DFT-PBEsol predicts that a (110)-oriented surface of zincblende boron arsenide (13.5 Å film) has an average distance from each atom to its closest neighbor of 2.044 Å, a distance between the top and bottom atomic planes of the slab of 12.17 Å and a shortest interatomic distance of 1.999 Å.